Calculated properties

At the PET-MAD-S 1.6 (machine-learned potential) level, AlB2-type ScZn₂ shows a mean atomic volume of 17.1 Å³ per atom.
According to r²SCAN, BaAgGa₃ (space group I4mm, No. 107) (+0.8% biaxial strain in the (001) plane) (remark: without LO-TO splitting) has a highest optical phonon frequency at Γ of 164 cm-1.